Computed values

α-cristobalite SiO2(101) with 2.4 OSiMe3 and 2.4 OH per nm², reaction O-H* + SiMe3(NMe2) → O-SiMe3* + HNMe2 (first ligand exchange), 1.63 nm² slab cell
functional: ωB97M-V//r2SCAN+rVV10
remark: not checked against measurements
adsorption energy before reaction (negative if bound): -0.59 eV
reaction energy from separated reactants to separated products: -0.90 eV
reaction energy excluding product desorption (separated reactants to adsorbed products): -1.20 eV
E_des of the gaseous product: 0.30 eV

Ru(C2H4)Cl3* dissociation into RuCl3* and C2H4* on Ru(0001)
functional: harmonic transition-state theory on optB88-vdW//rev-vdW-DF2
remark: the same calculation in rev-vdW-DF2 missed its lab check on barriers; further bonds break past the saddle
log10 of the forward rate coefficient in s⁻¹ at 200 °C: 7.5
log10 of the forward rate coefficient in s⁻¹ at 300 °C: 8.5
log10 of the forward rate coefficient in s⁻¹ at 400 °C: 9.2
300 °C reverse rate constant per site at unit coverages, log10(k/s⁻¹): 10.0

intermediate in the aqueous cleavage of the Hf-O bond of Hf(OH)3-OZr(OH)3 (a cluster model of doped or mixed HfO2) by HF, 3 further explicit waters, etchant at 1 mol/L, a path on which the metal first binds the new group; at this point: with the bond whole and a new group other than water on the metal
functional: B3LYP-D4/C-PCM
Hf–O_LG distance (LG: leaving group): 2.189 Å
new Hf–F bond length: 2.026 Å
entering group–reaction centre–leaving group bond angle: 85 °

ZnInGaO4 (space group No. 160), Al-for-Zn substitution (AlZn), using elemental reference phases for the atomic chemical potentials
functional: DFT-HSE06
remark: not checked against measurements
defect formation energy at mid-gap: -4.83 eV
equilibrium charge state for a mid-gap Fermi level: 1 e
E_f(q = +1, E_F = E_VBM): -6.35 eV

H-terminated Si(001)-(2×1), reaction GeH3(g) + H* → GeH4(g) (abstraction by a radical) at a surface Si atom, periodic cell with a 2.36 nm² cross section
functional: HSE06-D3(BJ)//r2SCAN+rVV10 with a ωB97M-V cluster correction
remark: not checked against measurements
reactant adsorption energy (negative if bound): -0.32 eV
reaction energy from separated reactants to separated products: -0.18 eV
energy change on going from infinitely separated reactants to surface-bound products, before any desorb: -0.40 eV
desorption energy E_des of the gaseous product: 0.21 eV

bare copper(111), reaction Ru(dmbd)(CO)3 → Ru(dmbd)(CO)2* + CO* (Ru(dmbd)(CO)3 = tricarbonyl(2,3-dimethylbutadiene)ruthenium) at a full inhibitor layer of ethanol (bound by EtOH → C2H5O* + ½ H2; 4.7 per nm²), less one molecule per cell,, 10 Pa gas pressure, 1.48 nm² cell
functional: transition-state theory on rev-vdW-DF2//r2SCAN+rVV10
remark: not checked against measurements; an unconfirmed saddle; the inhibitors move aside, over an unknown barrier; the product can fall back, so it assumes a further step that takes 1 s; the top may be a constrained point on the way into the layer; with estimated vibrations
log10 of the site-normalised net rate (s⁻¹) at 150 °C, parallel reactions not considered: -21.2
log10 of the site-normalised net rate (s⁻¹) at 250 °C, parallel reactions not considered: -20.3
log10 of the site-normalised net rate (s⁻¹) at 350 °C, parallel reactions not considered: -19.7

amorphous In-Ga oxide (In:Ga = 2:1), O atom (bonded to 1 In and 2 Ga; to 2 In and 2 Ga without the defect; 3.09 Å from the defect) at interstitial H (charge +1; as a hydroxyl; nearest metals Ga at 2.5 Å, Ga at 2.6 Å, Ga at 2.6 Å, In at 2.8 Å and In at 2.9 Å)
functional: DFT-r2SCAN
remark: such values missed their lab check; a learned potential made the glass; the sign means little, as η is near 1
¹⁷O QCC (C_Q): 3.39 MHz
asymmetry parameter of the nuclear quadrupole interaction: 0.92

the gas-phase ligand exchange HfF4 + Si2H6 → HfHF3 + SiH3SiH2F
functional: CCSD(T)//ωB97X-D3(BJ)
remark: not checked against measurements; the saddle lies below the separated products; its basis overbinds saddles with such heavy atoms, so the barrier is probably too low
activation enthalpy ΔH‡ at 298 K for the singlet pathway from isolated reactants: 87.8 kJ/mol

decomposition of surface-bound CHCHC(CHC)CHCH to surface-bound CHCHC(CHC)CHC and hydrogen adatom on Ni(111)
functional: RPBE//rev-vdW-DF2
forward activation barrier from the adsorbed reactant: 0.63 eV

RuAl(110) (clean surface), C atom (in C14H17Ru; bonded to 3 C and Ru; one of 2 alike) of reacted Ru(EtCp)2 (split into C14H17Ru (on Al and Ru) and H (on Ru)), 1.00 nm⁻² coverage
functional: RPBE ΔSCF on r2SCAN+rVV10 geometries
remark: not checked against measurements; other products may be lower
core-level C 1s binding-energy shift (relative to C bonded to 3 C and Ru in gaseous Ru(EtCp)2, after adding the adsorbate-free surface's work function): -0.63 eV

an O vacancy near the interface of amorphous SiO2 on β-Ga2O3(-201), 1.4 Å into the amorphous SiO2 from interface 1, at a site bonded to 2 Si
functional: HISS
remark: one site in one model; a metastable level in HSE06; the same calculation in HSE06 missed its lab check
defect transition energy (+1/0) measured upward from the top of the β-Ga2O3 valence band: 3.22 eV

HfZrO4 (space group No. 7), vacancy-H pair (V(O)–H(i)), polar orthorhombic phase, Hf and Zr in alternate (001) planes, charge -2, spin 1/2, on the O site with 1 Hf and 2 Zr at a mean 2.11 Å, about C1 symmetry, nucleus: O with 1 Hf at 2.09 Å and 2 Zr at 2.10 to 2.13 Å, 3.59 Å from the atom with the most spin
functional: PBEsol on HSE06 geometries
¹⁷O isotropic hyperfine coupling constant: -3.89 MHz
¹⁷O dipolar hyperfine coupling T (A∥ = a_iso + 2T): -3.55 MHz
e²qQ/h for ¹⁷O: 1.46 MHz
Voronoi spin population of the atom: 0.041 electrons

the aqueous cleavage of the Ge-O bond of Ge(OH)2F-OGe(OH)3 (a cluster model of GeO2) by HCl, 3 further explicit waters, etchant at 1 mol/L, its parts already together, associative path
functional: ωB97M-V/C-PCM//B3LYP-D4
remark: this method missed its lab check; the change with temperature is unreliable
log₁₀(k_TST/s⁻¹) per bond (80 °C, [preassociated etchant] = 1 M): 7.8

amorphous mixed oxide of indium, gallium and zinc in the atomic proportions 1:3:6, H atom (of a hydroxyl; nearest O at 0.980 and 1.76 Å; its O has Zn at 1.93 Å (which has 4 O), Zn at 1.98 Å (4 O)) at interstitial H (charge -1; as a hydroxyl; nearest metals Zn at 2.4 Å, Zn at 2.5 Å, Zn at 2.6 Å, Ga at 2.6 Å and Zn at 3.0 Å)
functional: HSE06 on r2SCAN geometries
remark: such values missed their lab check, which had only other elements; a learned potential made the glass; metals trap two of the electrons, and in HSE06 such forms are almost never as stable as charge +1; includes a lasting rearrangement of the glass
²H quadrupolar coupling constant (C_Q): 0.243 MHz
asymmetry parameter of the nuclear quadrupole interaction: 0.06

In-Ga-Zn-O in the amorphous phase, cation composition In:Ga:Zn = 1:1:4
functional: DFT-r2SCAN
remark: a learned potential made the glass
share of linked metal-oxygen polyhedra that share a corner: 86 %
share of linked metal-oxygen polyhedra that share an edge: 14 %
share of linked metal-oxygen polyhedra that share a face: 0 %

AsH3 on free-standing graphene, intact molecule, surface coverage 0.77 nm^-2
functional: r2SCAN+rVV10
remark: not checked against measurements
adsorbate binding energy E_b (more negative = stronger binding): -0.20 eV

amorphous Al2O3 with 7.2 OH per nm², carrying the product of Ru(dmbd)(CO)3 → Ru(dmbd)(CO)2* + CO, reaction Ru(dmbd)(CO)2* + H2 → Ru(dmbd)(CO)(H2)* + CO (with the co-reactant's H-H bond parted), 1.11 nm² cell, gas at 10 Pa
functional: transition-state theory on rev-vdW-DF2//r2SCAN+rVV10
remark: not checked against measurements; one patch of a glass that a learned potential made; the slab has a lower form; with estimated vibrations
log10 of the site-normalised net rate (s⁻¹) at 150 °C, parallel reactions not considered: -18.3
log10 of the site-normalised net rate (s⁻¹) at 250 °C, parallel reactions not considered: -14.3
log10 of the site-normalised net rate (s⁻¹) at 350 °C, parallel reactions not considered: -11.6
log10 of the site-normalised net rate (s⁻¹) at 450 °C, parallel reactions not considered: -9.6

the aqueous cleavage of the Ge-O bond of Ge(OH)3-OSi(OH)3 (a cluster model of SiGe's oxide) by HF2⁻, 3 further explicit waters, etchant at 1 mol/L, associative path
functional: ωB97M-V/SMD//B3LYP-D4
remark: this method missed its lab check
ΔG_RC relative to isolated reactants (T = 25 °C): 2.0 kJ/mol
Gibbs free energy of the first transition state (Ge-F bond formation) relative to the separated reactants at 25 °C: 11.7 kJ/mol
G(adduct intermediate) − G(separated reactants) at 25 °C: -3.9 kJ/mol
G_rel of transition state 2 (H transfer and Ge–O bond rupture, 25 °C, zero at the isolated reactants): 17.2 kJ/mol
free energy of the product complex with respect to the isolated reactants at 25 °C: -22.8 kJ/mol

2H-WSe2, Bi-for-W substitution (BiW)
functional: DD-RSH-CAM
remark: a charge may not be stable; this method missed its lab check
max. stable charge state q: 1 e
lowest stable charge state: -2 e

niobium interstitial in amorphous W2N, relaxed from the largest voids, site-averaged
functional: DFT-r2SCAN
remark: a learned potential made the glass
Bader charge of Nb at the transition state of the easiest hop: 1.44 e
Bader volume of Nb at the saddle point of the lowest-barrier hop: 13.1 Å3
Nb magmom at the transition state of the easiest hop: 0.0 Bohr magnetons
distance from Nb to its nearest atom at the easiest hop's saddle: 2.06 Å

Ta (space group Im-3m), Au migration by the vacancy mechanism, path: the lowest for long-range travel, on Ta's site, paired with a vacancy of Ta
functional: DFT-r2SCAN
migration barrier: 1.42 eV

indium zinc oxide (amorphous, 1 In per 3 Zn), random atom, without defects
functional: LAK ΔSCF on r2SCAN geometries
remark: not checked against measurements; a learned potential made the glass
average In 3d binding energy shift of 8 sites with respect to the In average in the defect-free film: 0.01 eV
In 3d BE shift vs. the defect-free film's In mean (lowest of 8 sites): -0.29 eV
XPS binding-energy shift of In 3d from the indium average in the defect-free film (highest value among 8 sites): 0.27 eV
intersite spread in the chemical shift of the In 3d photoelectron binding energy (1σ, 8 sites): 0.18 eV
ΔE_B(In 3d) relative to the In average in the defect-free film (mean of the 3 sites coordinated to 5 O): -0.06 eV
ΔE_B(In 3d) relative to the In average in the defect-free film (mean of the 5 sites coordinated to 6 O): 0.06 eV

wz-GaN with a cation-site Y concentration of 16.7%, film orientation (0001), biaxial strain -1%, one Ga40Y8N48 SQS, switching path: uniform, via layered hexagonal
functional: r2SCAN+rVV10
ferroelectric polarization P_s along c, half of the total reversal 2P_s: 125.5 μC/cm²
mean anion travel with respect to the cation sublattice: 1.285 Å
effective charge per anion over the polarization reversal path: -2.95 e

SiO2/Si3N4 interface, N atom (bonded to 3 Si at 1.71 to 1.74 Å; 4.6 Å from the defect's centre; 1.8 Å into the amorphous Si3N4 from the interface) at an O vacancy (charge 0; 1.4 Å into the amorphous SiO2 from the interface) in a stack
functional: r2SCAN ΔSCF on HSE06 geometries
remark: atoms' shifts narrowly missed their lab check; one small model of the interface; atoms move off their sites
N 1s CLS vs. mean BE inside defect-free a-Si3N4: -0.12 eV

single Ti atom on freestanding pristine monolayer GaSe, adsorption site, 64-atom periodic sheet
functional: HSE06+rVV10 on r2SCAN+rVV10 geometries
E_HOMO vs. vacuum level on the side with the atom: -3.63 eV
lowest unoccupied eigenvalue aligned to the electrostatic vacuum potential on the atom's side: -3.13 eV

beta-Si3N4 (space group P63/m), C on Si's site next to interstitial O, charge -1, spin 1/2, about C1 symmetry, nucleus: N with 2 Si at 1.71 Å, with the most spin
functional: DD-PBE0 on HSE06 geometries
remark: this charge is never the stable one
isotropic part of the nitrogen-14 hyperfine tensor: 24.7 MHz
nitrogen-14 anisotropic hyperfine parameter (A∥ − a)/2: 37.3 MHz
¹⁴N quadrupole coupling constant e²qQ/h: 5.39 MHz
Voronoi spin population of the atom: 0.788 electrons

reaction NiI* → Ni* + I* on the Ni/Si-terminated NiSi(111) surface
functional: rev-vdW-DF2
remark: this method puts whole depositions too far uphill
reaction energy relative to isolated adsorbed species, without coadsorbate interactions: 0.10 eV

dissociative ionization of gas-phase ZrBr3 by electron impact to give ZrBr2⁺ + Br + 2e⁻
functional: CCSD(T)//ωB97X-D3(BJ)
remark: not checked against measurements
thermodynamic energy threshold E_thr at 0 K: 11.75 eV

Al/Nb co-doped tetragonal HfO2 (P42/nmc) with 6.25% Al and 6.25% Nb on the cation sites, in-plane cell vectors of the polar phase's (001) plane scaled by 0% biaxial strain, own orientation of lowest energy, one special quasi-random Hf28Al2Nb2O64 cell
functional: r2SCAN+rVV10
remark: the tetragonal cell is distorted, and is tetragonal only on average
average Bader charge of Al: 2.59 e
average Bader charge of Hf: 2.73 e
average Bader charge of Nb: 2.88 e
average Bader charge of O: -1.36 e

AlH2Br adsorbate on W(110)
functional: optB88-vdW//rev-vdW-DF2
remark: the same calculation in rev-vdW-DF2 missed its lab check on binding energies; some starts fell apart, so it may be short-lived
harmonic free energy of adsorption at 10 Pa and 200 °C: -2.01 eV
harmonic free energy of adsorption at 10 Pa and 300 °C: -1.75 eV
harmonic free energy of adsorption at 10 Pa and 400 °C: -1.50 eV

hydroxylated monoclinic HfO2(-111) surface (2.3 terminal OH/nm², 2.3 bridging OH/nm²), O atom (in C2F3O2; bonded to C, and to Hf of the surface; one of 2 alike) of the adsorbed product of the step OH* + CF3COOH → O2CCF3* + H2O, 0.76 nm⁻² coverage
functional: HSE06 ΔSCF on r2SCAN+rVV10 geometries
remark: not checked against measurements; the product may have lower forms
O 1s core-level shift with respect to C-bound O in gaseous CF3COOH: -1.86 eV

clean (100)-oriented TiN surface, MoOCl4 adsorbed on a full inhibitor layer of acetylacetone (enol) (bound by Hacac → C5H7O2* + ½ H2; 3.4 per nm²), lateral cell area: 1.78 nm²
functional: r2SCAN+rVV10
remark: its electronic state is in doubt; the adsorbed precursor is ionized, so this holds only at about one per cell
d(Mo_mol···H_inh), shortest: 2.98 Å
z(Mo, precursor) − z(top heavy atom, undisturbed layer): 3.1 Å
Bader charge of the adsorbate: -0.90 e